Computed values

DFT-r2SCAN predicts that the (0 1 0) facet of monoclinic gadolinium titanate (Gd$_2$Ti$_2$O$_7$) (space group C2/m) (terminated by Gd over 2 O, from the bulk band edges) has an ionization potential of 5.68 eV.
r²SCAN+rVV10 predicts that the (1 0 0) facet of monoclinic Ag$_2$CdSiTe$_2$Se$_2$ (space group C2) (terminated by a half-occupied layer of Ag over Te, from the bulk band edges) has an ionization potential of 4.97 eV.
DFT-r2SCAN predicts that the (0 0 1) facet of triclinic BiZn$_2$VO$_6$ (space group P$\bar{1}$) (terminated by O (out of VO$_2$) over VO (out of VO$_2$) and O, from the bulk band edges) has an ionization potential of 7.86 eV.
DFT-r2SCAN predicts that the (2 0 $\bar{1}$) facet of monoclinic Cu$_2$MgIn$_2$S$_5$ (space group Cm) (terminated by a half-occupied layer of Cu over S, from the bulk band edges) has an ionization potential of 5.68 eV.
r²SCAN+U gives the (1 1 0) facet of tetragonal Sr$_2$AlMoO$_6$ (space group I4/mmm) (terminated by Sr$_2$O$_2$ over AlMoO$_4$, from the bulk band edges) an ionization potential of 2.63 eV.
DFT-r2SCAN predicts that the (001) surface of Bi2B8O15 (space group P-1) (ending in O over BiB2O3, from the bulk band edges) has an ionization potential of 5.23 eV.
DFT-HSE06 predicts that the (0 0 1) facet of triclinic CaSn$_2$O$_5$ (space group P$\bar{1}$) (terminated by a half-occupied layer of Sn over O, from the bulk band edges) has an ionization potential of 8.10 eV.
DFT-r2SCAN predicts that the (10$\bar{1}$0) facet of hexagonal Ca$_5$P$_3$F (space group P6$_3$/mcm) (terminated by P over Ca, from the bulk band edges) has an ionization potential of 4.00 eV.
DFT-HSE06 predicts that the (0001) facet of trigonal BaZrV$_2$O$_8$ (space group P$\bar{3}$m1) (terminated by a half-occupied layer of Ba over O, from the bulk band edges) has an ionization potential of 6.60 eV.
DFT-r2SCAN predicts that the (0 1 0) facet of orthorhombic Sr$_3$VO$_6$ (space group Cmc2$_1$) (terminated by 2 O over O, V and 2 Sr, from the bulk band edges) has an ionization potential of 6.45 eV.
DFT-HSE06 predicts that the (01$\bar{1}$1) facet of trigonal Fe$_2$ScF$_9$ (space group P$\bar{3}$m1) (terminated by a half-occupied layer of F over Fe$_2$ScF$_6$, from the bulk band edges) has an ionization potential of 11.97 eV.
r²SCAN+rVV10 gives the (1 0 1) facet of orthorhombic Ba$_3$Al$_2$As$_4$ (space group Pnma) (terminated by 2 Ba over BaAs, from the bulk band edges) an ionization potential of 2.89 eV.